First-principles data

r²SCAN+rVV10 gives the (100) monoclinic ZnNa₂PH surface (P2₁/m, #11) (thickness t = 17.9 Å) a surface energy σ of 0.39 J/m². r2SCAN meta-GGA predicts that rhombohedral Hf₂Ti₃C₂N₃ (R3̄m, #166) has a lattice parameter a of 3.118 Å and a c of 37.99 Å. HSE06 hybrid DFT predicts that a substitutional bismuth impurity at the titanium site in anatase titanium dioxide (I4₁/amd, #141) (on 1 of 10 sublattice sites) has a lattice parameter a of 3.800 Å, a c of 9.834 Å, a doped-site bond distance d_avg, averaged over the 6 nearest neighbours of 2.146 Å and a relative change in mean atomic volume of 4.753 %. DFT-LDA gives a substitutional antimony impurity at the selenium site (site 3 of 4) in monoclinic Hf₅S₄Se₄Te₂ (Cm, #8) (on 1 of 8 sublattice sites) (remark: doubtful: it includes the strain energy of another functional's geometry) a ΔE_sub of 2.27 eV. HSE06 hybrid DFT predicts that the (110) cubic Mg-Ir-Co-Al compound MgIrCoAl surface (F4̄3m, #216) (thickness t = 16.8 Å) (remark: doubtful) has a work function Φ of 4.21 eV. r2SCAN meta-GGA predicts that orthorhombic Zr-Ti-Ir-In compound Zr₂TiIr₂In₃ (Amm2, #38) has a lattice parameter a of 3.200 Å, a b of 12.97 Å and a c of 7.456 Å. HSE06 hybrid DFT gives the (112̄0) rhombohedral AcNaPo₂ surface (R3̄m, #166) (thickness t = 12.0 Å) an EA of 2.82 eV. HSE06+D3(BJ) predicts that a sheet of beta-technetium trichloride (2-layer-thick film) (remark: doubtful) has an EA of 5.60 eV. r²SCAN+SOC predicts that a substitutional tellurium impurity at the bismuth site (next to 4 Bi and 4 La) in hexagonal La-Ga-Bi compound LaGaBi₂ (P6/mmm, #191) (on 1 of 24 sublattice sites) (remark: doubtful: it includes the strain energy of another functional's geometry) has a ΔE_sub of -0.77 eV. DFT (PBEsol) predicts that a substitutional sulfur impurity at the bromine site in tetragonal Rb₂SeBr₄ (I4/mmm, #139) (on 1 of 16 sublattice sites) has a ΔE_sub of 1.43 eV. optB88-vdW gives monoclinic Nb-Co-Ru-Al compound Nb₄CoRu₃Al₂ (C2, #5) (remark: doubtful: it includes the strain energy of another functional's geometry) an excess enthalpy over a mechanical mixture of Immm Nb₂Co₂Al and Immm Nb₂Ru₂Al of 4.577 meV atom⁻¹. r2SCAN meta-GGA gives a substitutional chromium impurity at the molybdenum site in triclinic VMo₂S₄ (vanadium molybdenum sulfide) (P1̄, #2) (on 1 of 8 sublattice sites) (remark: doubtful: it includes the strain energy of another functional's geometry) a ΔE_sub of 0.35 eV. DFT (PBEsol) predicts that a substitutional sulfur impurity at the nitrogen site (site 2 of 5) in monoclinic CsSrN₉ (cesium strontium nitride) (C2/c, #15) (on 1 of 36 sublattice sites) has a total spin moment ms of the cell of 1 μB and a maximum site-projected spin moment of 0.190 μB. MS1 predicts that a substitutional tin impurity at the hafnium site in trigonal Y₂HfN₃ (yttrium hafnium nitride) (P3̄m1, #164) (on 1 of 4 sublattice sites) has a density of states within about 0.4 eV of the Fermi energy of 0.219 states/eV per atom. DFT (PBEsol) predicts that the (001) orthorhombic Fe-Co-Al compound Fe₅Co₆Al surface (Immm, #71) (thickness t = 11.9 Å) has a density of states within about 0.2 eV of the Fermi energy of 0.654 states/eV per atom, a near-EF spin polarization of -44.92 % and a maximum site-projected spin moment of 2.881 μB. MACE-MPA-0 (machine-learned potential) gives the (010) monoclinic silver antimony sulfide surface (P2/c, #13) (thickness t = 11.4 Å) a surface energy σ of 0.13 J/m².